Within r2SCAN, with a core hole, SmTlPb2 (space group P4/mmm, tetragonal) (element: Pb) is found to have a mean Pb 4f7/2 binding energy with a core hole of 136.60 eV and a range of the Pb 4f7/2 binding energies over the sites of 0.00 eV.